Simulation summary

crystal, symmetry, case, theory, calculated minimum vertical band gap [eV]
SnSiO4, C2, -, GLLB-SC, 5.896
NaH6SeO6F, R3, fixed NaH6TeO6F cell, DFT-r2SCAN, 3.835